Simulation summary

formula & symmetry & system & functional & computed E$_{gap}$ [eV] \\
\hline
SbTa$_2$Ti & P4$_2$/mmc, No. 131 & at the lattice parameters of TiV$_2$Sb & HSE & 0.00 \\
AlAs$_3$In$_2$ & Imm2, No. 44 & - & GGA-PBEsol & 0.30 \\
GaLuN$_5$Sc$_3$ & R3m, No. 160 & - & HSE & 1.33 \\
RhCuTe4 & P2/m & - & WC & 0.00 \\